Relaxed structures from a DFT study of an O vacancy near the interface of HfO2/SiO2 on Si(001)

They can include metastable forms and reference structures, such as a clean host or a free molecule. Learned potentials proposed many of the starting structures, and made any amorphous part.

A periodic cell (H4Hf33O129Si122, charge +2), relaxed in r2SCAN:
288
Lattice="10.8885 0 0 0 10.8885 0 1.0762 -0.3654 37.9438" pbc="T T T"
O 2.85 2.742 0.098
O 8.318 8.113 0.167
Si 4.029 3.866 0.268
Si 9.457 9.272 0.265
Si 1.586 1.753 0.396
Si 1.999 7.053 0.384
Si 4.095 9.389 0.392
Si 7.51 1.804 0.528
Si 7.201 6.973 0.482
Si 9.181 3.586 0.571
Si 0.238 8.154 1.544
Si 2.821 0.06 1.587
Si 5.673 2.782 1.625
Si 8.473 0.03 1.697
Si 3.029 5.466 1.718
Si 5.628 8.202 1.721
Si 0.096 2.779 1.836
Si 8.311 5.387 1.779
Si 4.266 1.385 2.951
Si 9.78 6.797 2.987
Si 1.529 9.544 2.984
Si 7.027 9.579 3.027
Si 6.925 4.105 3.135
Si 1.556 4.164 3.059
Si 4.345 6.813 3.115
Si 9.779 1.304 3.173
Si 5.624 0.036 4.368
Si 2.927 2.743 4.363
Si 8.346 2.714 4.428
Si 0.211 5.497 4.434
Si 2.911 8.2 4.375
Si 8.398 8.174 4.357
Si 0.252 -0.041 4.48
Si 5.646 5.471 4.519
Si 4.283 9.552 5.75
Si 1.603 1.38 5.775
Si 6.977 1.37 5.767
Si 4.249 4.088 5.786
Si 9.729 4.098 5.764
Si 7.055 6.842 5.791
Si 1.567 6.854 5.769
Si 9.731 9.506 5.78
Si 8.358 0.005 7.105
Si 0.212 2.736 7.125
Si 5.634 2.738 7.129
Si 2.909 5.479 7.125
Si 5.659 8.198 7.129
Si 2.948 0.026 7.152
Si 8.39 5.458 7.157
Si 0.202 8.168 7.154
Si 4.311 1.387 8.514
Si 9.713 1.369 8.466
Si 1.56 4.124 8.483
Si 6.996 4.091 8.489
Si 4.292 6.817 8.483
Si 9.741 6.817 8.528
Si 1.567 9.537 8.49
Si 7.024 9.554 8.495
Si 11.053 -0.013 9.827
Si 8.344 2.715 9.849
Si 2.952 2.792 9.834
Si 5.691 0.033 9.866
Si 5.646 5.455 9.859
Si 11.097 5.453 9.881
Si 2.947 8.188 9.853
Si 8.365 8.187 9.876
Si 1.56 1.387 11.069
Si 9.681 4.094 11.19
Si 1.582 6.83 11.216
Si 6.986 6.826 11.219
Si 4.351 9.542 11.193
Si 7.025 1.366 11.284
Si 4.315 4.112 11.269
Si 9.703 9.546 11.265
Si 2.963 0.093 12.406
Si 11.058 2.664 12.434
Si 2.962 5.522 12.605
Si 8.339 5.473 12.578
Si 5.678 8.191 12.635
Si 11.107 8.184 12.583
Si 8.327 -0.029 12.701
Si 5.676 2.737 12.659
Si 1.525 4.05 13.709
Si 1.666 9.616 13.753
Si 4.28 1.318 13.932
Si 9.785 1.334 13.931
Si 9.732 6.825 13.938
Si 7.012 4.131 14.027
Si 4.249 6.926 14.048
Si 6.997 9.493 14.16
Si 2.623 2.526 15.063
Si 10.939 5.192 15.079
Si 0.56 0.198 15.176
Si 8.73 2.984 15.191
Si 3.275 8.777 15.228
Si 5.85 5.777 15.314
Si 5.089 10.409 15.251
Si 8.236 7.857 15.466
O 1.569 1.404 15.629
O 9.847 4.094 15.7
O 7.058 6.774 15.78
H 0.844 5.818 16.16
O 3.066 3.352 16.398
O 8.167 2.213 16.523
O 11.2 10.259 16.58
H 5.364 -0.045 16.653
O 5.113 5.422 16.731
O 2.482 8.643 16.697
O 8.9 8.114 16.964
Si 1.281 9.36 17.538
Si 2.594 3.396 17.94
O 6.475 3.575 17.943
Si 7.858 2.738 18.015
O 10.025 5.925 17.988
O 1.067 3.981 18.075
Si 5.301 4.667 18.13
Si 9.781 7.515 18.191
O 11.214 8.261 18.251
O 2.688 1.908 18.549
O 9.222 3.484 18.529
O 3.817 4.223 18.648
Si 10.503 4.506 18.625
O 1.971 10.255 18.706
O 7.459 1.52 18.98
O 5.913 5.599 19.321
Si 2.072 0.773 19.493
O 8.999 7.729 19.642
O 0.571 1.297 19.87
O 6.668 10.088 19.984
O 10.733 4.764 20.206
Si 7.54 0.559 20.251
O 9.131 0.249 20.448
Si 6.367 5.192 20.814
O 2.934 0.613 20.858
Si 10.401 1.033 21.028
O 7.819 4.561 21.111
Si 9.192 7.98 21.228
Hf 6.002 8.805 21.286
O 5.299 4.145 21.482
O 6.341 6.651 21.557
O 10.347 8.952 21.615
O 7.085 1.215 21.655
O 3.272 5.765 21.695
Hf 9.723 4.467 21.789
O 10.031 2.412 21.89
O 4.175 8.238 21.986
O 9.327 6.577 22.105
O 7.837 8.55 22.052
O 2.854 3.168 22.211
Si 3.907 4.378 22.23
O 1.567 7.709 22.155
O 11.074 0.286 22.31
Si 3.02 7.183 22.406
O 5.427 10.26 22.588
Hf 3.141 1.034 22.758
O 11.28 4.803 23.14
Hf 0.7 9.244 23.11
Hf 7.561 6.611 23.321
O 2.598 9.97 23.293
Hf 6.587 0.852 23.53
O 4.893 1.938 23.598
O 1.597 1.804 23.735
Hf 10.438 1.546 23.911
O 3.86 4.613 23.895
O 6.46 5.015 23.927
O 8.412 1.979 24.022
O 8.848 4.851 23.96
O 3.328 7.188 24.086
Hf 4.443 9.186 24.128
Hf 1.846 3.817 24.158
O 5.886 7.586 24.156
O 11.442 7.821 24.646
Hf 10.416 6.014 24.701
O 10.64 10.614 24.724
O 8.727 7.448 24.765
O 6.222 10.161 24.916
Hf 7.52 3.599 25.035
O 3.714 0.321 25.098
Hf 5.017 5.937 25.056
O 11.005 3.051 25.244
O 1.357 5.463 25.445
O 6.574 1.7 25.559
Hf 4.532 2.156 25.719
O 2.723 3.008 25.901
O 5.577 4.032 26.033
Hf 2.082 7.303 26.005
O 3.647 8.758 26.026
O 6.769 6.29 26.543
O 8.633 9.761 26.534
O 9.771 6.031 26.629
O 3.726 6.108 26.589
Hf 8.331 7.623 26.73
Hf 6.836 -0.23 26.771
Hf 10.534 10.475 26.765
O 1.476 0.734 26.871
O 8.008 3.789 26.924
O 1.197 9.054 26.925
Hf 3.05 10.443 26.93
O 9.929 1.473 27.052
Hf 0.953 2.681 27.13
O 4.715 0.832 27.36
O 6.476 8.859 27.584
Hf 6.397 4.761 27.907
O 1.577 6.641 28.015
O 10.45 3.894 28.134
O 7.272 1.162 28.211
O 9.791 7.818 28.238
O 2.234 3.738 28.336
Hf 8.889 2.545 28.395
O 4.833 3.594 28.496
Hf 3.329 5.402 28.51
Hf 10.392 5.857 28.7
O 5.247 6.306 28.877
O 2.792 9.583 28.862
O 10.569 10.31 28.881
Hf 11.686 8.574 29.018
Hf 5.566 1.759 29.264
O 0.904 1.846 29.36
O 7.321 3.568 29.398
Hf 5.72 8.285 29.387
O 5.387 10.486 29.711
O 3.671 1.437 29.874
Hf 2.335 2.934 30.236
O 11.219 6.984 30.188
O 9.272 1.929 30.278
O 7.354 8.056 30.318
O 2.852 5.135 30.375
Hf 10.88 0.499 30.61
O 9.629 4.746 30.632
Hf 3.548 10.313 30.551
O 4.402 8.455 30.905
O 0.969 9.425 30.896
O 5.844 2.508 31.215
Hf 7.943 3.266 31.409
O 1.927 0.89 31.623
O 1.054 3.702 31.669
Si 10.584 4.555 31.922
Si 7.727 8.372 31.876
O 3.517 3.399 32.037
O 7.085 4.953 32.05
O 9.211 7.868 32.126
Hf 11.206 7.9 32.186
O 7.477 9.939 32.175
O 9.863 0.114 32.28
O 2.414 7.228 32.3
Si 4.835 2.61 32.51
Hf 2.524 5.198 32.492
O 7.774 1.696 32.577
O 11.244 5.839 32.635
O 3.2 9.848 32.694
O 6.534 7.597 32.75
Si 8.363 0.231 32.883
O 4.255 1.127 32.867
O 4.734 5.961 32.939
Si 2.743 0.491 33.006
O 9.704 3.639 32.983
Hf 4.075 7.962 33.013
Si 6.387 5.946 33.089
O 5.44 3.333 33.832
O 11.182 8.761 33.95
O 1.919 0.77 34.323
O 2.447 5.208 34.434
O 8.161 0.036 34.492
O 7.179 5.831 34.5
Si 9.953 3.436 34.669
O 3.423 7.616 34.841
O 11.484 2.889 34.986
O 8.765 2.478 35.147
O 9.616 4.902 35.238
O 9.253 7.463 35.216
O 3.463 2.565 35.282
Si 1.933 1.979 35.425
Si 5.092 2.816 35.368
Si 10.738 8.152 35.377
Si 7.775 1.233 35.52
O 6.167 1.58 35.499
Si 8.479 6.058 35.467
Si 2.433 6.457 35.468
O 11.812 6.988 35.704
O 5.422 3.826 36.6
O 10.797 9.232 36.608
O 1.833 1.313 36.891
O 2.84 5.883 36.924
O 8.163 0.797 37.011
O 7.866 5.987 36.962
H 5.814 9.587 37.116
H 10.735 3.635 37.177
O 4.088 7.884 37.864

A periodic cell (H4Hf33O129Si122, charge +2), relaxed in r2SCAN:
288
Lattice="10.8885 0 0 0 10.8885 0 1.0762 -0.3654 37.9438" pbc="T T T"
O 2.846 2.731 0.121
O 8.319 8.105 0.183
Si 9.46 9.262 0.235
Si 4.03 3.85 0.252
Si 2.008 7.045 0.349
Si 1.584 1.732 0.386
Si 4.107 9.385 0.382
Si 7.513 1.79 0.516
Si 7.204 6.96 0.472
Si 9.186 3.577 0.561
Si 0.246 8.146 1.526
Si 2.829 0.05 1.586
Si 5.679 2.774 1.621
Si 8.483 0.021 1.688
Si 3.033 5.46 1.701
Si 5.635 8.194 1.719
Si 0.098 2.767 1.83
Si 8.318 5.376 1.776
Si 4.274 1.377 2.944
Si 1.563 4.156 3.042
Si 9.79 6.791 2.971
Si 1.533 9.533 2.973
Si 7.037 9.572 3.017
Si 6.929 4.097 3.129
Si 4.346 6.804 3.102
Si 9.783 1.295 3.166
Si 5.634 0.03 4.364
Si 2.934 2.738 4.358
Si 8.352 2.707 4.426
Si 0.219 5.489 4.425
Si 2.917 8.192 4.371
Si 8.409 8.166 4.351
Si 5.65 5.465 4.513
Si 0.26 10.839 4.474
Si 4.291 9.546 5.741
Si 1.61 1.374 5.766
Si 6.985 1.363 5.763
Si 4.257 4.082 5.78
Si 9.738 4.093 5.756
Si 1.574 6.846 5.762
Si 7.062 6.836 5.781
Si 9.74 9.499 5.774
Si 2.958 0.022 7.149
Si 8.368 -0.002 7.105
Si 0.221 2.732 7.123
Si 5.643 2.733 7.129
Si 2.917 5.474 7.125
Si 5.669 8.194 7.126
Si 8.399 5.453 7.153
Si 0.211 8.163 7.153
Si 4.32 1.384 8.511
Si 9.722 1.365 8.462
Si 1.569 4.119 8.481
Si 7.006 4.087 8.485
Si 4.302 6.814 8.478
Si 9.749 6.813 8.524
Si 1.577 9.533 8.485
Si 7.033 9.549 8.492
Si 11.064 -0.015 9.826
Si 2.963 2.79 9.837
Si 5.701 0.031 9.867
Si 8.355 2.712 9.851
Si 5.657 5.452 9.86
Si 11.106 5.451 9.883
Si 2.959 8.187 9.853
Si 8.375 8.182 9.878
Si 1.571 1.383 11.069
Si 9.692 4.092 11.19
Si 1.594 6.83 11.213
Si 6.996 6.822 11.221
Si 4.362 9.54 11.193
Si 7.035 1.365 11.283
Si 4.327 4.112 11.27
Si 9.714 9.544 11.262
Si 2.975 0.092 12.414
Si 11.073 2.663 12.44
Si 2.975 5.526 12.609
Si 8.348 5.467 12.586
Si 5.69 8.191 12.64
Si 11.12 8.183 12.585
Si 8.34 -0.03 12.701
Si 5.688 2.738 12.665
Si 1.54 4.054 13.711
Si 1.678 9.613 13.756
Si 4.291 1.321 13.936
Si 9.798 1.332 13.928
Si 9.745 6.824 13.934
Si 7.022 4.128 14.039
Si 4.259 6.932 14.052
Si 7.012 9.494 14.159
Si 2.636 2.535 15.076
Si 10.953 5.195 15.085
Si 0.572 0.197 15.184
Si 8.745 2.975 15.203
Si 3.289 8.787 15.242
Si 5.859 5.781 15.328
Si 5.109 10.416 15.255
Si 8.257 7.859 15.47
O 1.579 1.408 15.615
O 9.86 4.094 15.683
O 7.076 6.777 15.767
H 0.858 5.824 16.163
O 3.071 3.356 16.408
O 8.202 2.195 16.53
O 11.218 10.265 16.584
H 5.39 -0.038 16.653
O 5.115 5.446 16.736
O 2.505 8.669 16.707
O 8.929 8.119 16.952
Si 1.301 9.379 17.56
O 6.493 3.584 17.868
Si 7.872 2.748 18.017
Si 2.606 3.404 17.96
O 10.044 5.937 17.989
O 1.082 3.999 18.079
Si 5.326 4.671 18.131
Si 9.801 7.527 18.198
O 11.239 8.265 18.244
O 9.235 3.502 18.514
O 2.698 1.916 18.562
O 3.842 4.229 18.646
Si 10.517 4.521 18.647
O 1.981 10.279 18.72
O 7.447 1.552 18.991
O 5.965 5.582 19.311
Si 2.085 0.792 19.531
O 9.011 7.769 19.627
O 0.583 1.321 19.886
O 6.678 10.115 19.99
O 10.746 4.777 20.219
Si 7.543 0.59 20.268
O 9.14 0.301 20.449
Si 6.395 5.209 20.826
O 2.944 0.631 20.888
Si 10.411 1.071 21.051
O 7.844 4.573 21.127
Si 9.207 8.023 21.219
Hf 6.01 8.839 21.306
O 5.301 4.176 21.47
O 6.37 6.686 21.528
O 10.371 8.989 21.592
O 7.086 1.246 21.665
O 3.277 5.792 21.682
Hf 9.751 4.511 21.83
O 10.053 2.455 21.908
O 4.172 8.267 21.951
O 7.859 8.595 22.048
O 9.334 6.614 22.072
O 2.858 3.188 22.209
Si 3.907 4.402 22.221
O 1.569 7.733 22.156
O 11.074 0.316 22.329
Si 3.026 7.212 22.395
O 5.411 10.305 22.586
Hf 3.15 1.067 22.802
Hf 0.697 9.258 23.126
O 11.311 4.871 23.173
Hf 7.592 6.652 23.311
O 2.589 9.99 23.308
Hf 6.583 0.883 23.544
O 4.907 1.988 23.614
O 1.597 1.85 23.756
Hf 10.444 1.576 23.937
O 3.861 4.646 23.881
O 6.49 5.042 23.866
O 8.414 2.01 24.016
O 8.876 4.889 23.961
O 3.35 7.227 24.074
O 5.907 7.632 24.1
Hf 4.447 9.218 24.127
Hf 1.86 3.859 24.187
O 11.462 7.824 24.661
O 10.634 10.634 24.718
Hf 10.427 6.032 24.781
O 8.75 7.478 24.765
O 6.219 10.178 24.904
Hf 7.532 3.628 25.018
Hf 5.055 5.96 25.016
O 3.713 0.372 25.08
O 10.998 3.116 25.255
O 1.364 5.492 25.535
O 6.589 1.704 25.572
Hf 4.547 2.204 25.755
O 2.73 3.039 25.914
O 5.614 4.051 25.963
Hf 2.152 7.342 26.011
O 3.693 8.802 26.037
O 3.773 6.056 26.535
O 6.742 6.3 26.455
O 8.618 9.808 26.515
O 9.696 6.021 26.67
Hf 8.286 7.663 26.72
Hf 6.815 -0.214 26.765
O 1.456 0.803 26.84
Hf 10.527 10.504 26.767
O 8.008 3.782 26.923
O 1.208 9.116 26.882
Hf 3.011 10.485 26.919
O 9.924 1.517 27.025
Hf 0.939 2.75 27.147
O 4.714 0.84 27.359
O 6.5 8.839 27.562
Hf 6.43 4.806 27.873
O 1.943 6.942 28.081
O 7.281 1.143 28.215
O 10.4 3.938 28.206
O 9.794 7.873 28.179
O 2.227 3.826 28.328
Hf 8.877 2.522 28.395
O 4.879 3.565 28.394
Hf 3.34 5.504 28.508
Hf 9.958 5.836 28.796
O 5.269 6.326 28.86
O 2.732 9.72 28.867
O 10.573 10.337 28.852
Hf 11.657 8.515 28.974
Hf 5.582 1.812 29.227
O 0.908 1.872 29.33
O 7.285 3.514 29.402
Hf 5.743 8.3 29.372
O 5.403 10.474 29.678
O 3.696 1.478 29.882
O 11.11 6.887 30.108
Hf 2.343 2.963 30.193
O 9.27 1.914 30.284
O 7.364 8.067 30.33
O 2.948 5.098 30.395
Hf 3.581 10.342 30.521
Hf 10.877 0.49 30.575
O 9.497 4.709 30.717
O 4.384 8.443 30.864
O 11.758 9.349 30.866
O 5.813 2.509 31.223
Hf 7.896 3.236 31.408
O 1.913 0.84 31.593
O 1.019 3.705 31.605
Si 10.543 4.516 31.934
Si 7.699 8.349 31.898
O 3.45 3.343 32.084
O 7.054 4.919 32.08
Hf 11.158 7.855 32.146
O 9.165 7.803 32.164
O 7.46 9.911 32.218
O 9.855 0.088 32.256
O 2.374 7.195 32.252
Si 4.796 2.576 32.506
Hf 2.487 5.168 32.462
O 7.756 1.667 32.591
O 11.208 5.804 32.633
O 6.486 7.572 32.745
O 3.173 9.812 32.673
Si 8.369 0.21 32.88
O 4.239 1.081 32.855
O 4.701 5.928 32.942
Si 2.718 0.453 32.98
O 9.717 3.581 33.016
Hf 4.038 7.933 32.952
Si 6.349 5.923 33.096
O 5.42 3.291 33.829
O 11.168 8.714 33.921
O 1.904 0.753 34.304
O 2.42 5.185 34.419
O 8.196 0.02 34.501
O 7.152 5.823 34.51
Si 9.95 3.412 34.685
O 3.394 7.608 34.804
O 11.478 2.864 35.022
O 8.761 2.467 35.194
O 9.602 4.881 35.248
O 9.238 7.443 35.227
O 3.461 2.524 35.306
Si 1.928 1.944 35.416
Si 5.088 2.778 35.358
Si 2.422 6.444 35.432
Si 10.73 8.123 35.351
Si 7.779 1.207 35.519
O 6.168 1.547 35.508
Si 8.463 6.038 35.458
O 11.802 6.97 35.717
O 5.421 3.794 36.592
O 10.786 9.215 36.584
O 1.835 1.272 36.89
O 2.854 5.881 36.896
O 8.15 0.763 37.021
O 7.859 5.971 36.966
H 5.831 9.59 37.115
H 10.756 3.645 37.182
O 4.101 7.881 37.859

A periodic cell (H4Hf33O129Si122, charge -1, net moment 1 μB), relaxed in r2SCAN:
288
Lattice="10.8885 0 0 0 10.8885 0 1.0762 -0.3654 37.9438" pbc="T T T"
O 2.855 2.727 0.108
O 8.324 8.106 0.166
Si 4.036 3.85 0.285
Si 9.465 9.265 0.261
Si 1.597 1.73 0.415
Si 2.013 7.052 0.378
Si 4.11 9.385 0.422
Si 7.208 6.969 0.498
Si 7.515 1.795 0.57
Si 9.183 3.573 0.605
Si 0.248 8.148 1.539
Si 2.831 0.051 1.611
Si 5.677 2.779 1.649
Si 8.489 0.016 1.711
Si 3.035 5.462 1.717
Si 5.641 8.193 1.743
Si 0.109 2.762 1.849
Si 8.313 5.383 1.796
Si 4.274 1.38 2.976
Si 9.79 6.795 2.997
Si 1.533 9.533 2.998
Si 7.041 9.572 3.049
Si 1.566 4.158 3.071
Si 4.348 6.804 3.129
Si 9.79 1.293 3.193
Si 6.928 4.104 3.158
Si 5.635 0.029 4.379
Si 2.933 2.741 4.372
Si 8.352 2.707 4.427
Si 0.22 5.492 4.437
Si 2.916 8.192 4.377
Si 8.412 8.166 4.366
Si 5.649 5.47 4.531
Si 0.264 10.837 4.49
Si 1.613 1.375 5.787
Si 6.988 1.367 5.777
Si 4.256 4.082 5.8
Si 9.735 4.091 5.768
Si 1.575 6.849 5.778
Si 7.064 6.839 5.802
Si 4.288 9.544 5.758
Si 9.742 9.498 5.794
Si 8.367 0.001 7.101
Si 0.218 2.732 7.119
Si 5.644 2.732 7.127
Si 2.915 5.476 7.123
Si 5.666 8.195 7.126
Si 2.958 0.02 7.151
Si 8.399 5.451 7.152
Si 0.213 8.161 7.155
Si 4.32 1.384 8.516
Si 9.72 1.367 8.465
Si 1.565 4.12 8.481
Si 7.004 4.086 8.489
Si 4.298 6.815 8.483
Si 9.749 6.811 8.528
Si 1.577 9.532 8.492
Si 7.033 9.551 8.493
Si 11.061 -0.014 9.811
Si 8.353 2.713 9.835
Si 2.959 2.79 9.817
Si 5.652 5.452 9.844
Si 2.958 8.185 9.842
Si 5.699 0.028 9.854
Si 11.103 5.447 9.87
Si 8.373 8.183 9.859
Si 1.568 1.386 11.058
Si 9.689 4.089 11.182
Si 1.591 6.826 11.205
Si 6.995 6.821 11.206
Si 4.361 9.538 11.188
Si 7.034 1.365 11.272
Si 4.321 4.11 11.257
Si 9.71 9.544 11.251
Si 2.973 0.092 12.38
Si 11.067 2.661 12.41
Si 5.682 2.736 12.635
Si 2.972 5.52 12.588
Si 8.346 5.468 12.551
Si 5.686 8.184 12.612
Si 11.115 8.182 12.559
Si 8.338 -0.032 12.678
Si 1.532 4.046 13.695
Si 1.674 9.616 13.732
Si 4.282 1.322 13.911
Si 9.793 1.334 13.912
Si 9.736 6.822 13.914
Si 7.02 4.129 14.008
Si 4.259 6.926 14.035
Si 7.009 9.487 14.136
Si 2.628 2.524 15.047
Si 0.566 0.196 15.147
Si 10.939 5.189 15.051
Si 8.735 2.982 15.165
Si 3.287 8.784 15.201
Si 5.098 10.408 15.214
Si 5.861 5.773 15.291
Si 8.245 7.853 15.438
O 1.575 1.399 15.612
O 9.848 4.094 15.681
O 7.066 6.772 15.768
H 0.836 5.816 16.14
O 3.062 3.336 16.396
O 8.176 2.209 16.503
H 5.373 -0.049 16.618
O 11.205 10.264 16.56
O 5.132 5.404 16.712
O 2.501 8.665 16.682
O 8.915 8.111 16.937
Si 1.293 9.375 17.519
Si 2.592 3.395 17.938
O 6.468 3.539 17.925
Si 7.866 2.725 17.997
O 10.033 5.933 17.998
O 1.069 3.99 18.074
Si 5.314 4.654 18.115
Si 9.793 7.527 18.175
O 11.233 8.263 18.221
O 9.222 3.489 18.504
O 2.679 1.917 18.571
O 3.823 4.227 18.63
Si 10.502 4.509 18.633
O 1.968 10.271 18.695
O 7.486 1.498 18.959
O 5.943 5.579 19.295
Si 2.067 0.775 19.514
O 9.014 7.777 19.617
O 11.451 1.292 19.886
O 6.667 10.09 19.987
O 10.727 4.749 20.213
Si 7.538 0.563 20.256
O 9.128 0.263 20.479
Si 6.381 5.194 20.805
O 2.926 0.605 20.875
Si 10.4 1.047 21.061
O 7.826 4.545 21.1
Si 9.197 8.008 21.212
Hf 5.996 8.811 21.302
O 5.28 4.165 21.448
O 6.367 6.668 21.512
O 7.064 1.237 21.64
O 10.358 8.967 21.615
O 3.254 5.776 21.676
Hf 9.727 4.487 21.821
O 10.042 2.433 21.909
O 4.151 8.247 21.916
O 7.849 8.578 22.042
O 9.315 6.591 22.053
O 2.84 3.166 22.181
Si 3.886 4.381 22.203
O 1.551 7.711 22.167
O 11.07 0.299 22.339
Si 3.013 7.198 22.391
O 5.403 10.282 22.576
Hf 3.134 1.048 22.786
Hf 0.69 9.244 23.141
O 11.293 4.847 23.159
Hf 7.583 6.64 23.315
O 2.584 9.971 23.299
Hf 6.574 0.864 23.527
O 4.894 1.966 23.578
O 1.591 1.836 23.751
O 6.474 5.023 23.836
O 3.842 4.617 23.862
Hf 10.436 1.559 23.954
O 8.407 1.988 24.006
O 8.861 4.876 23.952
O 3.346 7.216 24.066
O 5.888 7.62 24.067
Hf 4.442 9.206 24.131
Hf 1.841 3.849 24.184
O 11.459 7.829 24.677
O 10.634 10.62 24.732
Hf 10.417 6.035 24.763
O 8.74 7.463 24.758
O 6.217 10.163 24.893
Hf 7.505 3.612 25.015
Hf 5.044 5.932 25.001
O 3.714 0.351 25.067
O 10.991 3.096 25.259
O 6.576 1.686 25.541
O 1.365 5.489 25.508
Hf 4.534 2.212 25.717
O 2.715 3.032 25.907
O 5.593 4.023 25.93
Hf 2.157 7.329 26.034
O 3.703 8.792 26.038
O 6.716 6.292 26.375
O 3.765 6.035 26.523
O 8.603 9.825 26.517
O 9.716 5.996 26.633
Hf 8.27 7.644 26.745
Hf 6.811 -0.207 26.758
O 1.453 0.797 26.842
Hf 10.524 10.466 26.791
O 7.995 3.759 26.907
O 1.248 9.125 26.882
Hf 3.011 10.489 26.919
O 9.927 1.489 27.04
Hf 0.936 2.744 27.166
O 4.689 0.907 27.354
O 6.497 8.842 27.548
Hf 6.542 4.931 27.907
O 1.997 6.954 28.103
O 9.884 7.913 28.064
O 7.265 1.16 28.194
O 10.382 3.933 28.199
O 2.246 3.812 28.326
Hf 8.88 2.517 28.398
O 4.915 3.689 28.462
Hf 3.401 5.481 28.514
Hf 9.876 5.855 28.732
O 5.278 6.386 28.859
O 2.747 9.756 28.877
O 10.593 10.335 28.868
Hf 11.679 8.499 28.986
Hf 5.596 1.905 29.208
O 0.919 1.875 29.336
O 7.3 3.485 29.42
Hf 5.788 8.336 29.385
O 5.421 10.491 29.653
O 3.728 1.517 29.895
O 11.017 6.938 30.112
Hf 2.35 2.974 30.202
O 9.279 1.887 30.282
O 2.929 5.11 30.393
O 7.399 8.168 30.369
Hf 3.62 10.37 30.517
Hf 10.891 0.489 30.584
O 9.507 4.674 30.738
O 4.41 8.47 30.87
O 0.884 9.356 30.881
O 5.835 2.52 31.24
Hf 7.917 3.249 31.415
O 1.931 0.857 31.594
O 1.036 3.697 31.633
Si 10.557 4.509 31.948
Si 7.703 8.388 31.945
O 3.475 3.368 32.086
O 7.059 4.93 32.087
Hf 11.147 7.862 32.145
O 2.382 7.207 32.244
O 9.156 7.822 32.227
O 9.868 0.09 32.27
O 7.456 9.94 32.297
Si 4.815 2.595 32.518
Hf 2.496 5.18 32.47
O 7.787 1.692 32.616
O 11.223 5.81 32.623
O 3.193 9.831 32.678
O 6.481 7.588 32.756
Si 8.395 0.237 32.919
O 4.251 1.1 32.86
O 4.709 5.939 32.946
Si 2.731 0.469 32.984
Hf 4.041 7.947 32.951
O 9.742 3.589 33.05
Si 6.358 5.935 33.106
O 5.43 3.305 33.847
O 11.179 8.719 33.928
O 1.915 0.77 34.305
O 2.43 5.204 34.424
O 8.244 0.056 34.54
O 7.168 5.84 34.515
Si 9.969 3.432 34.721
O 3.399 7.622 34.802
O 11.496 2.875 35.047
O 8.771 2.5 35.231
O 9.245 7.462 35.234
O 3.474 2.531 35.308
O 9.62 4.909 35.263
Si 1.944 1.947 35.44
Si 5.102 2.789 35.383
Si 2.431 6.458 35.448
Si 10.739 8.14 35.366
O 6.186 1.557 35.514
Si 8.472 6.058 35.481
Si 7.8 1.232 35.562
O 11.808 6.978 35.715
O 5.434 3.801 36.613
O 10.8 9.223 36.599
O 1.855 1.262 36.901
O 2.864 5.898 36.905
O 7.859 5.986 36.978
O 8.157 0.782 37.056
H 10.732 3.624 37.21
H 5.835 9.594 37.153
O 4.107 7.885 37.869
